{"compound": "Ti3V2W(PO4)6", "space_group": "R3, #146", "method": "r2SCAN+U", "titanium 3d occupation number per atom": 2.0, "centre of gravity of the occupied Ti 3d states with respect to the top of the valence band [eV]": -5.48, "vanadium 3d occupation number per atom": 3.4, "centre of gravity of the occupied V 3d states with respect to the top of the valence band [eV]": -1.02, "tungsten 5d occupation number per atom": 3.9, "centre of gravity of the occupied W 5d states with respect to the top of the valence band [eV]": -2.99}
{"compound": "PdAu2Ga3", "space_group": "Pmc21", "method": "r2SCAN meta-GGA", "gallium 4p occupation number per atom": 2.1, "centre of gravity of the occupied Ga 4p states with respect to the Fermi energy [eV]": -4.21}
{"compound": "Ba8As3PBr4", "space_group": "R-3m, #166", "method": "r2SCAN+rVV10", "barium 5p occupation number per atom": 6.0, "centre of gravity of the occupied Ba 5p states with respect to the top of the valence band [eV]": -12.87, "arsenic 4s occupation number per atom": 1.8, "centre of gravity of the occupied As 4s states with respect to the top of the valence band [eV]": -8.27, "arsenic 4p occupation number per atom": 5.0, "centre of gravity of the occupied As 4p states with respect to the top of the valence band [eV]": -0.34}
{"compound": "ScMgZn2", "space_group": "Cmcm, #63", "method": "r2SCAN meta-GGA", "scandium 3d occupation number per atom": 2.3, "centre of gravity of the occupied Sc 3d states with respect to the Fermi energy [eV]": -1.47, "zinc 3d occupation number per atom": 10, "centre of gravity of the occupied Zn 3d states with respect to the Fermi energy [eV]": -7.35}
{"compound": "Nb3RuPt2", "space_group": "Pmma", "method": "r2SCAN meta-GGA", "niobium 4d occupation number per atom": 4.2, "centre of gravity of the occupied Nb 4d states with respect to the Fermi energy [eV]": -2.51, "ruthenium 4d occupation number per atom": 7.2, "centre of gravity of the occupied Ru 4d states with respect to the Fermi energy [eV]": -2.50, "platinum 5d occupation number per atom": 8.8, "centre of gravity of the occupied Pt 5d states with respect to the Fermi energy [eV]": -4.13}
{"compound": "V3MoB4", "space_group": "Pmm2, #25", "method": "r2SCAN meta-GGA", "vanadium 3d occupation number per atom": 3.9, "centre of gravity of the occupied V 3d states with respect to the Fermi energy [eV]": -2.66, "molybdenum 4d occupation number per atom": 5.2, "centre of gravity of the occupied Mo 4d states with respect to the Fermi energy [eV]": -3.72, "boron 2p occupation number per atom": 2.6, "centre of gravity of the occupied B 2p states with respect to the Fermi energy [eV]": -4.86}
{"compound": "K6Na3GaSb4", "space_group": "P63/mmc, #194", "method": "r2SCAN+rVV10", "potassium 3p occupation number per atom": 6.0, "centre of gravity of the occupied K 3p states with respect to the top of the valence band [eV]": -14.73, "gallium 4s occupation number per atom": 1.2, "centre of gravity of the occupied Ga 4s states with respect to the top of the valence band [eV]": -6.37, "gallium 4p occupation number per atom": 2.2, "antimony 5s occupation number per atom": 1.7}
{"compound": "Li2GaAlS4", "space_group": "I-4", "method": "r2SCAN meta-GGA", "gallium 4s occupation number per atom": 0.9, "centre of gravity of the occupied Ga 4s states with respect to the top of the valence band [eV]": -6.96, "gallium 4p occupation number per atom": 1.7, "aluminum 3p occupation number per atom": 1.6, "sulfur 3p occupation number per atom": 4.9, "centre of gravity of the occupied S 3p states with respect to the top of the valence band [eV]": -1.66}
{"compound": "YbY2RhPd2Pb3", "space_group": "Amm2, #38", "method": "r2SCAN meta-GGA", "rhodium 4d occupation number per atom": 8.4, "centre of gravity of the occupied Rh 4d states with respect to the Fermi energy [eV]": -2.27, "palladium 4d occupation number per atom": 9.3, "centre of gravity of the occupied Pd 4d states with respect to the Fermi energy [eV]": -3.29, "lead 6s occupation number per atom": 1.4, "centre of gravity of the occupied Pb 6s states with respect to the Fermi energy [eV]": -9.12}
{"compound": "KLiFe2I8", "space_group": "C2/m", "method": "r2SCAN+U+rVV10", "potassium 3p occupation number per atom": 6.0, "centre of gravity of the occupied K 3p states with respect to the top of the valence band [eV]": -13.15, "iron 3d occupation number per atom": 6.1, "centre of gravity of the occupied Fe 3d states with respect to the top of the valence band [eV]": -5.60, "iodine 5p occupation number per atom": 5.5, "centre of gravity of the occupied I 5p states with respect to the top of the valence band [eV]": -1.50}
{"compound": "V2RhPt8", "space_group": "C2/m, #12", "method": "r2SCAN meta-GGA", "vanadium 3d occupation number per atom": 3.8, "centre of gravity of the occupied V 3d states with respect to the Fermi energy [eV]": -2.43, "rhodium 4d occupation number per atom": 8.3, "centre of gravity of the occupied Rh 4d states with respect to the Fermi energy [eV]": -2.44, "platinum 5d occupation number per atom": 8.9, "centre of gravity of the occupied Pt 5d states with respect to the Fermi energy [eV]": -3.79}
{"compound": "Pd3PtZn6", "space_group": "P21/m, #11", "method": "r2SCAN meta-GGA", "palladium 4d occupation number per atom": 9.6, "centre of gravity of the occupied Pd 4d states with respect to the Fermi energy [eV]": -3.39, "platinum 5d occupation number per atom": 9.3, "centre of gravity of the occupied Pt 5d states with respect to the Fermi energy [eV]": -3.50, "zinc 3d occupation number per atom": 10, "centre of gravity of the occupied Zn 3d states with respect to the Fermi energy [eV]": -7.64}
{"compound": "NASICON-type RbZr2(AsO4)3", "method": "r2SCAN meta-GGA", "arsenic 4p occupation number per atom": 1.1, "centre of gravity of the occupied As 4p states with respect to the top of the valence band [eV]": -4.50, "oxygen 2p occupation number per atom": 5.0, "centre of gravity of the occupied O 2p states with respect to the top of the valence band [eV]": -2.06}
{"compound": "Sr2ZnSbO6", "space_group": "I4/m, #87", "method": "r2SCAN meta-GGA", "oxygen 2p occupation number per atom": 5.2, "centre of gravity of the occupied O 2p states with respect to the Fermi energy [eV]": -1.87}
{"compound": "Pd3GaSn", "space_group": "P21/m, #11", "method": "r2SCAN meta-GGA", "tin 5s occupation number per atom": 1.4, "centre of gravity of the occupied Sn 5s states with respect to the Fermi energy [eV]": -7.81, "tin 5p occupation number per atom": 2.5, "centre of gravity of the occupied Sn 5p states with respect to the Fermi energy [eV]": -3.94}
{"compound": "KAsOF4", "space_group": "P21/c", "method": "r2SCAN meta-GGA", "oxygen 2p occupation number per atom": 4.9, "centre of gravity of the occupied O 2p states with respect to the top of the valence band [eV]": -1.80, "fluorine 2p occupation number per atom": 5.6, "centre of gravity of the occupied F 2p states with respect to the top of the valence band [eV]": -2.96}